SiFI₂* → SiI₂* + F* on the Si-terminated Mo₅Si₃(110) surface was studied in RPBE//rev-vdW-DF2, where its activation energy from the adsorbed reactant equals 0.26 eV. Within HSE06 ΔSCF on r²SCAN geometries, the Hf-F pair (Hf_Zr–Fᵢ) in monoclinic zirconia (charge -1, atom: Hf with 7 O at 2.05 to 2.26 Å, part of the defect) (remark: such values missed their lab check, which had only other elements; the frozen core may make Hf's shifts 10 to 20% too large) is found to have a Hf 4f binding energy minus that of hafnium substituting for zirconium in charge state 0 of -0.18 eV. The band of the Hf-O stretch of OH bonded to Hf (mixed with the motion of the slab's own bonds; one mode per cell) at the reacting site after the step O-HfBr3* + H2O → O-HfBr2(OH)* + HBr (earlier: HfBr4 binds at O-H and loses Br as HBr) on SiO₂(101) (α-cristobalite, 4.9 single silanols/nm²) (cell area 1.6 nm²) was studied in r²SCAN+rVV10 (remark: the product may have lower forms; less sure, as it couples to atoms that were held), where its participation of the named motion in the band equals 45 %. Within PBEsol on r²SCAN geometries, vacancy-assisted Mo migration in zirconium disilicide in No. 63 (substitutional on the Zr site, bound to V_Zr, lattice parameters c < a < b) (remark: not checked against measurements; an upper bound; activation energies built on it missed their lab check) is found to have an energy barrier for migration parallel to [100] of 4.92 eV, an upper bound on the migration barrier within the (010) plane of 5.18 eV, an upper bound on the migration barrier for three-dimensional diffusion of 6.01 eV and an E_saddle,max (solute hops) − E_min (solute–vacancy pair) of 4.47 eV. gaseous LaI2 (name: lanthanum diiodide) was studied in binary-encounter-Bethe (BEB) theory on G0W0 levels//ωB97X-D3(BJ) (remark: not checked against measurements), where its total electron ionization cross section at 50 eV equals 19.0 Å², its total electron ionization cross section at 70 eV equals 18.2 Å², its total electron ionization cross section at 100 eV equals 16.4 Å², its total electron ionization cross section at 200 eV equals 11.7 Å², its total electron ionization cross section at 500 eV equals 6.35 Å² and its total electron ionization cross section at 1000 eV equals 3.73 Å². The Si-Ta pair (Si_Hf–Ta_Hf) in ordered Hf₀.₅Zr₀.₅O₂ in No. 7 (polar orthorhombic polymorph, Hf/Zr ordered in alternate (001) layers, net charge +1, local symmetry C1) was studied in r²SCAN, where its average distance between the defect Si atom and 4 neighboring O atoms equals 1.670 Å and its total spin magnetic moment equals 0 μ_B. Al on Ge's site next to Al on Ge's site in rutile GeO2 in P42/mnm (charge -1, spin 1/2, about Cs symmetry) was studied in DD-PBE0 on HSE06 geometries, where its net unpaired spin on all aluminum atoms combined equals -0.01 electrons, its net unpaired spin on all germanium atoms combined equals -0.01 electrons and its net unpaired spin on all oxygen atoms combined equals 1.03 electrons. Within BEEF-vdW on rescaled rev-vdW-DF2 geometries, Sn substituting for one Si atom at a depth of 4.5 Å in Mo/Si-terminated tetragonal MoSi₂(110) (remark: the same calculation in rev-vdW-DF2 missed its lab check on pure metals) is found to have a formation energy of substitutional Sn on the Si site (relative to bulk solid α-Sn and Si) of 2.20 eV. The F-La pair (F_O–La_Zr) in zirconium silicate in No. 141 (ground-state configuration in each charge state) was studied in r²SCAN (remark: not checked against measurements), where its Ω_rel at q = 0 equals 17.0 Å^3, its formation energy sensitivity to equibiaxial tensile strain in the (001) plane for the defect with charge 0, ∂E_form/∂ε equals -287 meV/%, its lowest slope of formation energy vs. tensile strain among defect orientations, uniaxial stress along [100], charge 0 equals -149 meV/% and its rate of change of the formation energy with uniaxial-stress tensile strain along [100], q = 0, highest value over orientations equals -125 meV/%. The band of the free S-H stretch of hydrogen-bonded SH2 bonded to Zn (mixed with the S-H stretch of SH bonded to Zn; one mode per cell) on zinc-blende ZnS(110) slab bearing two intact H₂S, one SH and one H for every three surface Zn atoms (cell area 1.2 nm²) was studied in GGA-PBEsol, where its ν̃_harm equals 2574 cm⁻¹. The Zn-Zn pair (Zn_Ga–Zn_Ga) in α-gallium nitride (charge 0, spin 1, about Cs symmetry, nucleus: Ga with 4 N at 1.93 to 1.95 Å, 1.93 Å from the atom with the most spin) was studied in r²SCAN on HSE06 geometries (remark: probably depends on the cell's size; the sign means little, as η is near 1), where its ⁶⁹Ga nuclear quadrupole coupling eQV_zz/h equals 3.90 MHz. Within DFT-LDA, O-deficient perovskite SrZrO₃ with 1 O-site vacancy and 2 O-site N per 8 f.u. (zero-stress geometry in P1, lowest-energy atomic arrangement found, axes chosen so that a_pc ≤ b_pc ≤ c_pc) (remark: not checked against measurements) is found to have an a of 4.051 Å, a unit-cell dimension b of 4.063 Å, a lattice parameter c of 4.081 Å, a V_cell/Z of 67.17 Å^3, an average bond angle at the anions bridging octahedra of 155.2 ° and a largest departure of a unit-cell angle from 90° of 0.4 °.